Computed values

Crystal & System & Theory & Remark & Increase in inverse thermal conductivity at room temperature [m K/kW] \\
\hline
β-silicon nitride & P in an interstitial position, defect charge +2, spin moment 1 μB, n_def = 1×10²⁰ cm⁻³, scattering by free carriers excluded, direction-averaged & PBEsol (partly with r²SCAN force constants) + T-matrix and Boltzmann transport & the same calculation in r2SCAN missed its lab check on dopants that give free carriers; the defect's scattering is probably a little low; leaves out scattering by the defect's spin or reorientation; this method makes the pure crystal's conductivity far too high & 5.6 \\